Computed values

At the r2SCAN+rVV10 level, interstitial Ta in monoclinic As2Se3 (P21/c) shows a Bader charge on Ta for defect charge state q = +4 of 1.79 e, a Bader charge on Ta for defect charge state q = +1 of 1.65 e, a Bader charge on Ta for defect charge state q = -1 of 1.66 e and a Bader charge on Ta for defect charge state q = -2 of 1.64 e.
At the r2SCAN meta-GGA level, a tantalum interstitial (Taᵢ) in Al₇InN₈ (#8) (chemically ordered alloy) (remark: this charge state isn't settled) shows a Bader charge on Ta for defect charge state q = +5 of 2.55 e, a Bader charge on Ta for defect charge state q = +4 of 2.02 e, a Bader charge on Ta for defect charge state q = +3 of 1.58 e, a Bader charge on Ta for defect charge state q = +2 of 1.10 e, a Bader charge on Ta for defect charge state q = +1 of 0.82 e and a Bader charge on Ta for defect charge state q = 0 of 0.71 e.
According to r2SCAN+rVV10, interstitial Ta in 2H-MoS2 (P63/mmc) has a Bader charge on Ta for defect charge state q = +3 of 1.86 e and a Bader charge on Ta for defect charge state q = +2 of 1.65 e.
According to r2SCAN meta-GGA, a tantalum interstitial (Taᵢ) in wurtzite GaN (#186) has a Bader charge on Ta for defect charge state q = +5 of 2.46 e and a Bader charge on Ta for defect charge state q = +1 of 1.64 e.